First-principles data

crystal; functional; remark; reaction threshold energy from thermochemistry at 0 K [eV]
the gas-phase dissociative ionization e⁻ + Al(NCO)2 → Al(NCO)⁺ + NCO + 2 e⁻; PBE0-D3(BJ)//ωB97X-D3(BJ); not checked against measurements; 12.34